- orthorhombic Nb2Ni2GeSi (space group Pmc21, orthorhombic): r²SCAN mean Bader atomic volume of niobium 14.0 Å^3, mean Bader atomic volume of nickel 12.5 Å^3, mean Bader atomic volume of germanium 15.6 Å^3, mean Bader atomic volume of silicon 13.9 Å^3
- cubic La4CoAl (space group F-43m, cubic): r²SCAN mean Bader atomic volume of lanthanum 28.6 Å^3, mean Bader atomic volume of cobalt 24.1 Å^3, mean Bader atomic volume of aluminum 29.2 Å^3
- Ta2Ni3S8 (space group Pbam): r²SCAN mean Bader atomic volume of nickel 11.1 Å^3, mean Bader atomic volume of tantalum 11.7 Å^3, mean Bader atomic volume of sulfur 23.4 Å^3
- rhombohedral Sr2Mg15In2 (space group R-3m, rhombohedral): r²SCAN mean Bader atomic volume of strontium 23.5 Å^3, mean Bader atomic volume of magnesium 16.3 Å^3, mean Bader atomic volume of indium 42.7 Å^3
- rhombohedral YSc2AlS6 (space group R3, rhombohedral): r²SCAN mean Bader atomic volume of yttrium 14.4 Å^3, mean Bader atomic volume of scandium 10.3 Å^3, mean Bader atomic volume of aluminum 5.0 Å^3, mean Bader atomic volume of sulfur 28.7 Å^3
- triclinic AuIBr (space group P-1, triclinic): r2SCAN+rVV10 mean Bader atomic volume of gold 23.5 Å^3, mean Bader atomic volume of iodine 37.6 Å^3, mean Bader atomic volume of bromine 33.2 Å^3
- Ra2Cd2P3 (space group C2/m): r2SCAN+rVV10 mean Bader atomic volume of radium 30.8 Å^3, mean Bader atomic volume of cadmium 21.6 Å^3, mean Bader atomic volume of phosphorus 30.9 Å^3
- tetragonal Ba2AgIn4Sn3 (space group P-4m2, tetragonal): r²SCAN mean Bader atomic volume of barium 30.5 Å^3, mean Bader atomic volume of silver 27.9 Å^3, mean Bader atomic volume of indium 28.4 Å^3, mean Bader atomic volume of tin 33.8 Å^3
- monoclinic RbHgMnBr5 (space group C2/c, monoclinic): r2SCAN+U+rVV10 mean Bader atomic volume of rubidium 28.8 Å^3, mean Bader atomic volume of mercury 22.0 Å^3, mean Bader atomic volume of manganese 15.2 Å^3, mean Bader atomic volume of bromine 39.8 Å^3
- SrAg2Ga6 (space group Immm): r²SCAN mean Bader atomic volume of strontium 20.1 Å^3, mean Bader atomic volume of silver 20.0 Å^3, mean Bader atomic volume of gallium 21.0 Å^3
- rhombohedral TaV3Te8 (space group R-3m, rhombohedral): r2SCAN+rVV10 mean Bader atomic volume of tantalum 15.5 Å^3, mean Bader atomic volume of vanadium 11.5 Å^3, mean Bader atomic volume of tellurium 34.6 Å^3
- C4H9ClO2S (space group P21/c): r2SCAN+rVV10 mean Bader atomic volume of carbon 9.1 Å^3, mean Bader atomic volume of hydrogen 5.2 Å^3, mean Bader atomic volume of oxygen 17.4 Å^3, mean Bader atomic volume of sulfur 16.4 Å^3, mean Bader atomic volume of chlorine 33.0 Å^3
- orthorhombic LaAg5Ga2 (space group Immm, orthorhombic): r²SCAN mean Bader atomic volume of lanthanum 24.0 Å^3, mean Bader atomic volume of silver 20.5 Å^3, mean Bader atomic volume of gallium 17.1 Å^3
- TaOF3 (space group Cmcm): r2SCAN+rVV10 mean Bader atomic volume of tantalum 8.9 Å^3, mean Bader atomic volume of oxygen 14.0 Å^3, mean Bader atomic volume of fluorine 13.6 Å^3
- monoclinic LaPdScTe3 (space group P21/m, monoclinic): r2SCAN+rVV10 mean Bader atomic volume of lanthanum 22.9 Å^3, mean Bader atomic volume of palladium 20.4 Å^3, mean Bader atomic volume of scandium 11.7 Å^3, mean Bader atomic volume of tellurium 35.9 Å^3
- orthorhombic Y2FeIr2 (space group Immm, orthorhombic): r²SCAN mean Bader atomic volume of yttrium 15.1 Å^3, mean Bader atomic volume of iron 15.8 Å^3, mean Bader atomic volume of iridium 26.5 Å^3
- tetragonal Y2MgIr4Ge3 (space group P-4m2, tetragonal): r²SCAN mean Bader atomic volume of yttrium 15.1 Å^3, mean Bader atomic volume of magnesium 5.4 Å^3, mean Bader atomic volume of iridium 24.4 Å^3, mean Bader atomic volume of germanium 15.6 Å^3
- cubic SeI2 (space group Fd-3m, cubic): r2SCAN+rVV10 mean Bader atomic volume of selenium 28.6 Å^3, mean Bader atomic volume of iodine 47.7 Å^3
- In4SnSe7 (space group Pmn21): r2SCAN+rVV10 mean Bader atomic volume of indium 20.5 Å^3, mean Bader atomic volume of tin 33.6 Å^3, mean Bader atomic volume of selenium 35.4 Å^3
- triclinic C16H20FeN14S2 (space group P-1, triclinic): r2SCAN+rVV10 mean Bader atomic volume of iron 8.0 Å^3, mean Bader atomic volume of carbon 8.7 Å^3, mean Bader atomic volume of nitrogen 12.8 Å^3, mean Bader atomic volume of hydrogen 6.0 Å^3, mean Bader atomic volume of sulfur 33.2 Å^3
- tetragonal Ca2Au3AlGe4 (space group P-4m2, tetragonal): r²SCAN mean Bader atomic volume of calcium 14.2 Å^3, mean Bader atomic volume of gold 25.9 Å^3, mean Bader atomic volume of aluminum 9.5 Å^3, mean Bader atomic volume of germanium 21.4 Å^3
- hexagonal CeGa2 (space group P6/mmm, hexagonal): r²SCAN mean Bader atomic volume of cerium 22.9 Å^3, mean Bader atomic volume of gallium 22.5 Å^3
- MgCu3P2 (space group C2/m): r²SCAN mean Bader atomic volume of magnesium 6.1 Å^3, mean Bader atomic volume of copper 12.5 Å^3, mean Bader atomic volume of phosphorus 20.5 Å^3
- hexagonal YFeCo3B (space group P6/mmm, hexagonal): r²SCAN mean Bader atomic volume of yttrium 14.1 Å^3, mean Bader atomic volume of iron 13.2 Å^3, mean Bader atomic volume of cobalt 13.2 Å^3, mean Bader atomic volume of boron 8.7 Å^3